Task: estimate the DFT-r2SCAN result for Al-for-Ru substitution at the Σ7 (321)[-111] STGB of CsCl-type RuAl (substituting on the most compressed Ru site, one antisite atom per 1.00 nm²) (remark: not checked against measurements).
Answer: segregation energy from a substitutional site in bulk RuAl (negative if bound) -0.60 eV